Computed values

When ScNbO₄(110) on top of cubic ZrO₂(110) is calculated with r2SCAN+rVV10, the work of separation is 2.97 J m⁻², the minimum interfacial distance is 2.01 Å and the potential step due to the interface dipole is 1.06 eV.
When a-Ti₀.₇Sc₀.₃O₁.₈₅/In₂AsP is calculated with r2SCAN with hybrid band edges (remark: a learned potential made the glass; this method failed its lab check), the CBO (Ti₀.₇Sc₀.₃O₁.₈₅ relative to In₂AsP) is 1.786 eV and the VBO (hole barrier) is 2.351 eV.
When a-HfO₂ with a crystalline HfNbN₂ overlayer is calculated with r²SCAN (remark: a learned potential made the glass), the metal work function after separation from the dielectric is 4.636 eV and the work of adhesion Wad for rigid separation is 0.835 J m⁻².
We ran r2SCAN+rVV10 on δ-NbN(100) on top of BaHfN₂(001) and found that its minimum interfacial distance is 2.83 Å and its potential step due to the interface dipole is 1.39 eV.
We ran r2SCAN+rVV10 on Cu(100) on top of NdScO₃(101) (remark: this method failed a lab check: work of separation) and found that its work of separation is 1.35 J m⁻².
When the ZnAl₂Te₄(001)/FeSi(100) heterojunction is calculated with r2SCAN+rVV10 with HSE06 band edges, the VBO (ZnAl₂Te₄ − FeSi) is -0.40 eV and the CBO (ZnAl₂Te₄ − FeSi) is 0.34 eV.
When zircon-type YPO₄(100) with an In(101) overlayer is calculated with r2SCAN+rVV10 with HSE06 band edges, the n-SBH is 3.04 eV.
When a ZrNi₂Si₂/SiGe(001) Schottky contact is calculated with r2SCAN with HSE06 band edges (remark: this method failed its lab check), the n-SBH is 0.69 eV and the p-SBH is 0.35 eV.